Computed values

crystal & space group & theory & result \\
\hline
TiRhCuZn & I$\bar{4}$m2 & DFT (r2SCAN) & plasma frequency ω$_p$ 1.97 eV; Fermi-surface rms average of v$_F$ 2.65 ×10⁵ m/s; ρ·λ 41.1 ×10⁻¹⁶ Ω m²; minimum unscreened plasma frequency 1.22 eV; plasma frequency along the direction where it is highest 2.25 eV; ρλ product along the best axis 34.8 ×10⁻¹⁶ Ω m² \\
PdCu$_3$Al$_2$ & C2/m & DFT (r2SCAN) & ΔH$_f$ -0.33 eV/atom \\
Y$_3$Ni$_2$AuIn$_3$ & P$\bar{6}$2m & DFT (r2SCAN) & ρ × λ (worst axis) 31.1 ×10⁻¹⁶ Ω m² \\
Ba$_6$Fe$_8$S$_{15}$ & I4/m & DFT (r2SCAN) & average Bader charge of Ba 1.51 e; average Bader charge of Fe 1.04 e; average Bader charge of S -1.16 e \\